{"formula": "WMoSe2Te2", "sg": "P3m1", "case": "-0.8% uniaxial strain along [1-100]", "xc": "PBE+D3(BJ)", "⟨ε⊥⟩ [%]": 0.142}
{"formula": "Ba2MnSnO6", "sg": "P-3m1", "case": "-1% uniaxial strain along [0001]", "xc": "DFT (PBE)", "⟨ε⊥⟩ [%]": 0.103}
{"formula": "ordered CdS0.875Se0.125", "sg": "P3m1", "case": "+4.5% uniaxial strain along [1-100]", "xc": "DFT (LDA)", "⟨ε⊥⟩ [%]": -1.667}
{"formula": "ordered TlInI0.5Cl0.5Br", "sg": "P4mm", "case": "-2.4% uniaxial strain along [110]", "xc": "DFT (PBE)", "⟨ε⊥⟩ [%]": 0.587}